The (010) facet of orthorhombic zirconium hafnium oxide (ZrHfO₄) (space group Pmmn) (5.3 Å film) was studied in LDA, where its surface energy equals 2.1 J/m2.